With DFT (r2SCAN), we obtain for Co substituting for Ni at the coincidence interface of NiAl(110) with Si-terminated 3C-SiC(111) (substituting on the most compressed Ni site, one solute atom per 1.16 nm², matched at 10:14 surface cells, rotated by 10.9°, SiC strained by 1.4% and -0.6%) (remark: not checked against measurements; an idealized interface, with no sites tried inside the SiC) an E_seg relative to a substitutional site in bulk NiAl (negative if bound) of -0.05 eV.